Simulation summary

Task: estimate the r2SCAN result for pyrochlore Ca<sub>2</sub>O<sub>7</sub>Ru<sub>2</sub>.
Answer: net magnetization 0.0 Bohr magnetons per atom